Calculated properties

Formula, Space group, Case, Method, Remark, Result
Mn₅Co₆Si, Immm, -, MACE-MPA-0 (machine-learned potential), -, lowest optical phonon at the zone centre (negative if imaginary) 114.6 cm⁻¹
Hf₅PbSe₈, C2/m, -2% biaxial strain in the (100) plane, r²SCAN+rVV10, -, longest distance from Se to its first shell of neighbours 3.117 Å; strain normal to the (100) plane 1.458 %
EuHgPb, P6₃mc, -, MACE-MPA-0 (machine-learned potential), -, volume 30 Å³ per atom
NdCuIn₃, I4mm, -, HSE12, -, net moment 0.6 μB per atom
CsLaTa₂O₆, Fm3̄m, -, MACE-MPA-0 (machine-learned potential), -, bulk modulus 179 GPa
YNbGe, I4/mmm, -, BEEF-vdW, -, density of states within about 0.2 eV of the Fermi level 1.132 states/eV per atom
Fe₂Pt₃Mn₂, C2/m, -, r2SCAN, not the ground state, net moment 2.2 μB per atom
Hf4IrRh3As4, P-43m, -, rSCAN, -, calculated smallest direct gap 0.524 eV
ordered Sn₀.₂Ge₀.₈S, Immm, on the lattice of SnGe4Se5, HSE06, -, calculated smallest direct gap 0.440 eV
BaSrTi₂O₆, R3m, -, PBEsol, -, lattice constant a 5.570 Å; lattice constant c 13.68 Å; density 5.649 g/cm³; mean distance to the nearest neighbour 2.057 Å
SrB₂O₃F₂, P31m, -, WC, doubtful, hole mass (harmonic mean over directions) 1.748 m_e
Ag2TiN2, P-3m1, -, r²SCAN+SOC, -, energy of formation -0.3 eV per atom
CuAlS2, R3m, -, PBEsol, -, energy of formation -0.8 eV per atom
PbZnTe₂, P3m1, -, EV93, -, calculated band gap 1.0 eV
HfRuRhIn, P-43m, +3% biaxial strain in the (111) plane, r2SCAN, -, calculated band gap 0.0 eV
A15 Nb₃Sn, -, -2% biaxial strain in the (110) plane, PBEsol, "doubtful: the cells may differ in a second way, such as a distortion that only some of them made, so their differences needn't come from the stated change", density of states within about 0.2 eV of the Fermi level 1.251 states/eV per atom